Calculated properties

PBEsol ΔSCF on r2SCAN+rVV10 geometries predicts that an N atom (in C3H8HfN; bonded to 2 C and Hf) of the adsorbed product of the step O-H* + (O)2Hf(NEtMe)2* → (O)3Hf(NEtMe)* + HNEtMe (earlier: Hf(NEtMe)4 binds at O-H and loses NEtMe as HNEtMe, then the grafted group loses NEtMe as HNEtMe to another O-H) on hydroxylated monoclinic HfO2(001), with 7.6 bridging OH per nm² (coverage 0.95 per nm²) (remark: not checked against measurements; the product may have lower forms) has a core-level N 1s binding-energy shift (relative to N bonded to 2 C and Hf in gaseous Hf(NEtMe)4) of -0.07 eV.